First-principles data

When the reaction [C4H9S]* + Mo(MeCp)(CO)2(NO) → [C4H9S]Mo(MeCp)(CO)(NO)* + CO (Mo(MeCp)(CO)2(NO) = dicarbonyl(methylcyclopentadienyl)(nitrosyl)molybdenum) at a full inhibitor layer of butanethiol (bound by BuSH → C4H9S* + ½ H2; 5.6 per nm²) on bare TiN(100) slab (supercell area of 1.78 nm²) is calculated with r2SCAN+rVV10 (remark: not checked against measurements; from a constrained structure, not a true saddle; the reference layer relaxed to a lower form), the TS energy relative to separated reactants is 3.80 eV. We ran DFT-LDA on MoS₂ (3 layers, stacking AbA/BaB/AbA) (stacking sequence read from the bottom up, capital letters denote anions) (remark: not checked against measurements) and found that its vacuum-aligned VBM (upper-side vacuum) is -5.524 eV and its conduction band edge Ec relative to the vacuum level on the upper side is -4.574 eV. We ran HSE06 hybrid DFT on fluorine interstitial in a-In₂O₃ (mean over 7 sites with 2 In around the defect's anion, Fermi level at the conduction band minimum, against ½F2) (remark: a learned potential made the glass; not checked against measurements) and found that its formation energy at charge -1 is -2.54 eV. We ran ωB97M-V//ωB97X-D3(BJ) on gaseous Ta(NEt2)2 (name: bis(diethylamido)tantalum) (remark: a ground state's spin is unsure) and found that its Ta-centred 5d character of the orbital holding the additional electron in the structurally relaxed anion is 91 %, its portion of the geometry-optimised anion's extra-electron orbital falling outside the shells occupied in the free atoms is 4 % and its RMS radius of the excess-electron orbital in the relaxed anion is 1.6 angstrom. We ran RPBE//rev-vdW-DF2 on the decomposition step of surface-bound cyclic C(CH₂CH₂)CHCHCHCH to cyclic C(CHCH₂)CHCHCHCH plus adsorbed H on Ru(101̄1) (remark: not checked against measurements) and found that its reaction energy for separately adsorbed reactants and products is -0.65 eV. When a Ga atom (with a share of the trapped electrons; neighbours O at 1.87, 1.91 and 1.95 Å; nearest metal Ga at 2.52 Å; 1.26 Å from the defect) at an O vacancy (charge 0; the missing O was bonded to 3 Ga; nearest metals Ga at 1.3 Å, Ga at 1.7 Å, Ga at 2.4 Å, Ga at 3.3 Å and Ga at 3.7 Å) in glassy Ga₂O₃ is calculated with r2SCAN meta-GGA (remark: a learned potential made the glass), the excess s-electron population in the atomic sphere over that of the same atom in the absence of the defect is 0.16. When polar orthorhombic (Pca21) ZrO2 with Ti on 6.25% of the cation sites ((111) film at +1% biaxial strain, one quasi-random Zr30Ti2O64 cell) is calculated with DFT-LDA (remark: not checked against measurements), the one third of the trace of the static dielectric tensor at fixed strain is 28.3, the ε⊥ (static, normal to the film plane, fixed strain) is 26.9, the mean electronic dielectric constant is 5.63, the long-axis (a) static dielectric constant, strain-clamped is 23.4, the constant-strain static dielectric constant, b-axis component is 31.2 and the static dielectric tensor component ε33 at fixed strain, with 3 along the polar axis c is 30.4. We ran r2SCAN meta-GGA on a N-on-O substitution in cubic scandia (ground-state structure at each charge state q) (remark: not checked against measurements) and found that its (+2/0) level relative to the valence band maximum is 1.03 eV, its ∂(ε(+2/0) − E_VBM)/∂P is -10 meV/GPa and its rate of change with pressure of EC − ET for the (+2/0) level is 18 meV/GPa. We ran r2SCAN+rVV10 on the reaction Si2H6 → SiH2(SiH3)* + H* (opening one of the surface's Si-Si bonds) on Si(100)-(2×1), with one Cl on each dimer atom (1.18 nm² cell) and found that its Si-Si separation at the saddle point (bond formed in the reaction) is 2.60 angstrom, its dTS(H–Si) of the bond formed in the reaction is 2.02 angstrom, its dTS(Si–H) of the bond cleaved in the reaction is 1.85 angstrom, its Si-Si distance at the transition state, for a bond that the reaction breaks is 2.91 angstrom and its lower bound on the imaginary frequency of the transition state is 894 cm-1. When Pt5 cluster adsorbed on monolayer WSe₂ (lowest-energy structure found, unreacted with the surface) is calculated with rev-vdW-DF2 (remark: the same calculation in r2SCAN+rVV10 missed its lab check; a cluster changed between flat and heaped in this method; the flat form may be barely stable, or a saddle), the Eb = [n E_adatom/slab − E_cluster/slab − (n − 1) E_slab]/n is 1.12 eV, the detachment energy of one atom to an isolated adatom is 1.37 eV, the formation energy per metal atom (reference: bulk metal) is 2.11 eV and the fragmentation energy, N → 3 + 2 atoms, both fragments adsorbed is 2.85 eV. When YRhB4 (Pbam) (r2SCAN structure, axes c < a < b) is calculated with PBEsol + Boltzmann transport with a constant mean free path (remark: the same calculation in r2SCAN missed its lab check; the mean Hall coefficient's sign depends on the scattering that is assumed), the ordinary Hall coefficient for B ∥ a and ωcτ ≪ 1 at 295 K (RH < 0 for electrons) is -1.99 ×10⁻¹⁰ m³/C, the ordinary RH at 295 K (H ∥ b, low-field limit, negative if electron-like) is 3.83 ×10⁻¹⁰ m³/C, the low-field ordinary Hall coefficient RH at 295 K for B ∥ c is -4.82 ×10⁻¹⁰ m³/C and the direction-averaged initial slope dρ_H/dB of the ordinary Hall resistivity at 295 K (negative if electron-like) is -0.992 ×10⁻¹⁰ m³/C. When a defect pair of an Al-on-Si substitution and interstitial O in β-silicon nitride (charge -1, atom: O with 1 N at 1.51 Å and 1 Al at 1.88 Å, part of the defect) is calculated with HSE06 ΔSCF on r2SCAN geometries (remark: such values missed their lab check), the O 1s binding energy minus that of oxygen substituting for nitrogen in charge state +1 is -3.64 eV. We ran DFT (PBEsol) on an Ag-on-Si substitution in nickel monosilicide (Pnma) (remark: not checked against measurements) and found that its E_f − E_f,min for Ag sites, Ni-rich limit bounded by zero native defect formation energy is 0.00 eV, its E_f − E_f,min for Ag sites, Si-rich limit bounded by zero native defect formation energy is 2.20 eV and its formation energy relative to the most stable Ag site, at the midpoint of the chemical potential range is 0.14 eV. When the reaction Al(CH3CH(CH2)CH3)2(N(CH3)2)* → Al(CH3CH(CH2)CH3)2* + N(CH3)2* on Al-terminated Al3Ti(110) is calculated with harmonic transition-state theory on optB88-vdW//rev-vdW-DF2 (remark: the same calculation in rev-vdW-DF2 missed its lab check on barriers), the log10 k_fwd (s⁻¹) at 200 °C is 4.7, the log10 k_fwd (s⁻¹) at 300 °C is 6.2, the log10 k_fwd (s⁻¹) at 400 °C is 7.3, the log10 of the reverse rate coefficient in s⁻¹ per surface site at 300 °C, for unit coverages of the reacting species is 5.4 and the log10 of the reaction probability per incident gas molecule at 300 °C is 0.0. When MoOF4 adsorbed on native-oxide model for ruthenium consisting of a disordered RuO₂ layer on Ru(0001) with 3.8 OH per square nanometre (supercell area of 1.57 nm²) is calculated with rev-vdW-DF2//r2SCAN+rVV10 (remark: not checked against measurements; a structure isn't fully relaxed; its electronic state is in doubt; one patch of a glass that a learned potential made; the reference surface relaxed to a lower form), the ΔE_ads for the molecularly adsorbed state (negative = stable) is -1.78 eV. We ran ωB97M-V//r2SCAN+rVV10 on the reaction Mg(OCH3)2* + 2 H* (on O) → Mg vacancy holding 2 H + Mg(OCH3)2(g) at a top Mg atom (originally bonded to 5 O) on clean (100) surface of MgO (cell area 1.41 nm²) (remark: not checked against measurements; a state may be metastable) and found that its E_des of the etch product is 3.79 eV.